DFT results

The recoil ejection of O from the surface of bare monoclinic HfO2(-111) (kick along the outward normal to the O atom, which has 4 O-Hf bonds to the surface and lies 1.94 Å below the highest atom, 1.31 nm² cell at 0 K) was studied in RPBE on r2SCAN geometries (remark: not checked against measurements), where its frozen-atom removal energy (to take neutral O far away with every atom frozen) equals 8.63 eV.